Calculated properties

crystal	space group	system	method	remark	result	observed
cubic Zn3MnSe4	No. 215	-	r2SCAN	-	CBM effective mass 0.16 m_0	-
tetragonal SnZn2SiN4	No. 82	-	HISS	-	theoretical electronic band gap 3.6 eV	-
orthorhombic RuMo3Nb4	No. 47	-	MACE-MPA-0 (machine-learned potential)	-	B0 256 GPa	-
Mg3ZnAg2	P4/mmm	-	HSE06	-	theoretical electronic band gap 0.0 eV	-
triclinic AuAgBr2Cl2	No. 2	biaxially strained by -3% in the (001) plane	rVV10	-	E_strained − E_unstrained 3.739 meV atom⁻¹; mean in-plane stress (negative in compression) -0.807 GPa	-
rhombohedral TlKI2	No. 160	+4.5% [11-20] uniaxial strain, lateral dimensions fixed	HSE06	-	theoretical electronic band gap 3.6 eV	-
rhombohedral Sn2Ni3Cu2	No. 166	using the Au2Ni3Sn2 cell parameters	r2SCAN	-	theoretical electronic band gap 0.0 eV	-
monoclinic BiLaK2Se4	No. 10	-	vdW-DF3-opt1	-	formation energy per atom -1.3 eV atom⁻¹	-
ZrTiAgIn	P4mm	-	PBEsol	-	formation energy per atom -0.2 eV atom⁻¹	-
Fr5HBr4	I4/m	-	PBEsol	-	B0 11 GPa	-
tetragonal AlAgMg2Se4	No. 121	biaxially strained by +1.6% in the (001) plane	HISS	-	theoretical lowest direct bandgap 3.355 eV; E_strained − E_unstrained 1.995 meV atom⁻¹; mean in-plane stress (negative in compression) 0.777 GPa	-
RbCdP	P-6m2	-	PET-OMAD-S (machine-learned potential)	without LO-TO splitting	ω_max(Γ) 269 cm⁻¹	-
monoclinic Be2Si2PBi3	No. 5	-	r²SCAN+D4	-	hole effective mass mh* harmonically averaged over directions 0.150 m_0	-
Pd2CuSn	Fmmm	-	r2SCAN	-	theoretical density 10.70 g/cc; average distance from each atom to its closest neighbor 2.747 Å; average distance between Sn and its 12 nearest neighbours 2.795 Å	Pd2CuSn (cabriite, Pmmm): density = 11.1 g/cm³
monoclinic Ta2AlLaO8	No. 10	-	TASK	-	theoretical lowest direct bandgap 3.677 eV	-
tetragonal AlGa2PSb2	No. 119	using the Ga2AlAsSb2 cell parameters	PBEsol	-	lowest optical-branch frequency at the BZ center (negative for an imaginary mode) 44.25 cm⁻¹	-